First-principles data

## Mn2Rh3Ge (P-3m1), under 3 GPa
DFT-HSE06 results
D(E) averaged from about 0.2 eV below to about 0.2 eV above E_F: 0.176 states/eV per atom
spin polarisation near the Fermi level: 17.85 %
maximum atom-resolved spin moment: 4.160 Bohr magnetons

## A15 V3Au (Pm-3n), +0.75% biaxial strain in the (111) plane
LAK results
D(E) averaged from about 0.2 eV below to about 0.2 eV above E_F: 1.441 states/eV per atom